PET-OMat-S (machine-learned potential) predicts that Al4P3As (Amm2, No. 38) (biaxially strained by -4.5% in the (010) plane) has an energy difference ΔE with respect to the unstrained lattice of 45.03 meV per atom and an average in-plane stress (tensile positive) of -7.528 GPa.
HSE predicts that La2Si2O7 (C2/m) has a formation energy from the elements of -3.37 eV/atom.
rVV10 gives SnSb2S2Te2 (R3m, No. 160) (uniaxial strain ∥ [1-100]: +2.4%) a lowest optical phonon frequency at Γ (imaginary shown as negative) of 26.38 cm^-1.
PET-OMat-S+D3(BJ) (machine-learned potential) predicts that Ca3SSe2 (P-3m1, No. 164) (remark: without LO-TO splitting) has a top zone-centre optical mode of 291 cm^-1.
GGA-PBEsol gives Lu2SiSe (P4/mmm, No. 123) a bulk modulus K of 82 GPa.
PBEsol+D3(BJ) gives KNa2Bi (Fm-3m, No. 225) a ν (Hill average) of 0.190, a longitudinal acoustic velocity (polycrystalline average) of 3.129 km s⁻¹, a polycrystalline transverse sound velocity of 1.937 km s⁻¹ and a θD from the mean sound velocity of 210.1 K.
HSE gives Hf2WN3 (I4/mmm, No. 139) an electronic DOS in a window of about ±0.2 eV centered on the Fermi energy of 0.342 states/eV per atom.
rVV10 gives V2CSe2 (R-3m) a computed electronic band gap of 0.00 eV.